## clean nickel (111) surface, ordered monolayer of the phosphonic acid C12H27O3P (R-PO(OH)2 → RPO3H* + ½ H2, R = dodecyl), packing density 3.85 molecules/nm², 1 per supercell
rev-vdW-DF2 results
remark: this kind of calculation missed its lab check; such changes were mostly too negative
work-function modification Δϕ due to the coating: -1.15 eV

## 3C-SiC (F-43m), Ni on Si's site, 3C polytype, charge +1, spin 1/2, about C3v symmetry, nucleus: C with 4 Si at 1.88 to 1.89 Å, 4.72 Å from the atom with the most spin, mean of 3 alike
PBEsol on HSE06 geometries results
¹³C Fermi contact term a: 8.65 MHz
¹³C anisotropic hyperfine parameter b (A∥ = a + 2b): 2.83 MHz
Voronoi atomic spin population ρ: 0.025 electrons

## hydroxylated (-111)-oriented monoclinic HfO2 surface with 2.3 × 10¹⁴ terminal and 2.3 × 10¹⁴ bridging OH per cm², band of the rock of CH3 bonded to In (the lower in wavenumber of 2 such; 2 modes per cell) at the reacting site after the step O-H* + InMe3 → O-InMe2* + CH4, 1.3 nm² surface cell
r2SCAN+rVV10 results
remark: such values missed their lab check in r2SCAN+rVV10; noisy force constants; the product may have lower forms
intensity-weighted harmonic frequency ΣI_iω_i/ΣI_i: 669 cm^-1
harmonic vibrational frequency upon H-to-D isotopic substitution: 511 cm^-1

## hydroxylated wurtzite ZnO(0001) with a bridging OH density of 5.6 × 10¹⁴ cm⁻², surface O atom (bonded to H and 2 Zn; 0.2 Å above the adsorbate-free surface's top heavy atom; one of 2 alike) beside intact adsorbed pyridine, adsorbate coverage of 0.92 per nm²
r2SCAN ΔSCF on r2SCAN+rVV10 geometries results
remark: the slab has an unscreened polarization field; a bond of the surface opens
O 1s final-state shift vs. the substrate line: 1.04 eV

## the reaction CHCCHCCH* + O* → CHCCHCC* + OH* on Ir(100)
r2SCAN+rVV10//rev-vdW-DF2 results
remark: not checked against measurements
reaction energy relative to isolated adsorbed species, without coadsorbate interactions: 0.15 eV

## the aqueous cleavage of the Al-O bond of Al(OH)2(H2O)-OSi(OH)3 (a cluster model of a silicate of Al) by HF with H3O⁺, 3 further explicit waters, etchant at 1 mol/L, its parts already together, a path on which the metal first binds the new group
ωB97M-V/SMD//B3LYP-D4 results
remark: this method missed its lab check; includes the metal's uptake of water; the metal may hold too few waters; forms with a further bridge, which can be much lower, were left out
electronic complexation energy (reactant complex minus separated reactants): -155.5 kJ mol⁻¹
relative electronic energy of TS3 (Al-O scission, separated reactants set to zero): -126.1 kJ mol⁻¹

## α-cristobalite SiO2(101) at a surface fluorine coverage of 4.9 nm⁻², surface Si atom (bonded to F and 3 O, and to N of the adsorbate; 1.3 Å below the adsorbate-free surface's top heavy atom) beside intact adsorbed N2H4, adsorbate coverage of 0.61 per nm²
r2SCAN+rVV10 results
r(Si-F): 1.61 Å
shortest Si-O bond distance: 1.64 Å
longest Si–O bond length: 1.68 Å
surface–adsorbate Si–N bond length: 2.12 Å

## extra oxygen atom in an interstitial position near the SiO2/SiC(11-20) boundary (4H polytype), 1.7 Å into the 4H-SiC from interface 2, bonded to 3 Si at charge +2, bonded to 1 C + 1 Si at charge -2
DFT-HSE06 results
remark: one site in one model; includes a wider rearrangement of the stack; the defect moves or rebonds away from this site; not converged with the cell's size; this method missed its lab check; includes rebonding
1D configuration coordinate offset ΔQ, charge states +2/0: 10.8 amu^½ Å